First-principles data

DFT-r2SCAN predicts that an O atom (bonded to 1 In and 2 Ga; 3.92 Å from the defect) at an O vacancy (charge 0; the missing O was bonded to 3 Ga; nearest metals Ga at 1.5 Å, Ga at 1.5 Å, Ga at 3.4 Å, Ga at 3.7 Å and Ga at 3.7 Å) in non-crystalline In-Ga oxide of metal composition In:Ga = 1:5 (remark: such values missed their lab check; a learned potential made the glass; includes a lasting rearrangement of the glass) has a ¹⁷O quadrupolar coupling constant C_Q of 5.36 MHz and an electric-field-gradient (EFG) asymmetry η of 0.34.
HSE06 ΔSCF on r2SCAN+rVV10 geometries gives a Cl atom (bonded to Ta; Cl-Ta 2.31 Å) of intact adsorbed TaCl5 on clean m-HfO$_2$(001) (areal coverage of 0.95 per square nanometer) (remark: its lab check passed, but had no case like this; the surface is metastable, as it has a lower form; at best metastable, as a reacted form is lower) a Cl 2p3/2 core ionization energy (relative to the vacuum level of the surface with no adsorbate, calibrated using one experimental peak) of 204.58 eV.
transition-state theory on HSE06-D3(BJ)//r2SCAN+rVV10 gives the etch step H2O2(g) → H2O (near the surface, with no covalent bond to it) + O (on the site's neighbour Si and a further Si), with the surface's Si-Si and As-Si parted (the first reaction of H2O2 near the Si-Si back bond of (*Si)2(*SiH)SiH; doped with As; As in place of a subsurface Si, two bonds from the site) on dimerized Si(100)-(2×1) with one terminal Si-H bond per dimer atom (cell area 1.18 nm²) (remark: r2SCAN+rVV10 missed its lab check on barriers; a state is metallic, and so sensitive to the k-mesh; another bond may react more easily; for very heavy doping, and the dopant's effect is uncertain by about 0.1 eV; its electronic state is in doubt) a log10 of the reaction rate per free site in s⁻¹ from the gas phase at 1 Torr and 25 °C of 0.9, a log10 of the reaction rate per free site in s⁻¹ from the gas phase at 1 Torr and 250 °C of 2.2, a log10 of the reaction rate per free site in s⁻¹ from the gas phase at 1 Torr and 600 °C of 3.1, a log₁₀ of the surface reaction rate constant k (s⁻¹) from the adsorbed state at 25 °C of 6.8, a log₁₀ of the surface reaction rate constant k (s⁻¹) from the adsorbed state at 250 °C of 9.8 and a log₁₀ of the surface reaction rate constant k (s⁻¹) from the adsorbed state at 600 °C of 11.5.
LAK on r2SCAN geometries gives an O atom (neighbours Ga at 1.79 Å (which has 4 O), Ga at 1.87 Å (5 O), Ga at 2.02 Å (4 O); 2.72 Å from the defect) at an O vacancy holding one H (charge 0; as H on metal; the missing O was bonded to 3 Ga; nearest metals Ga at 1.5 Å, Ga at 1.7 Å, Ga at 2.7 Å, Ga at 2.8 Å and Ga at 3.4 Å) in Ga$_2$O$_3$ in the amorphous phase (remark: a learned potential made the glass; this form is never the stable one in HSE06) an atomic s spin population ρ$_s$ in the PAW sphere of 0.006 electrons and a p-electron spin moment of the atom within its PAW sphere of 0.046 electrons.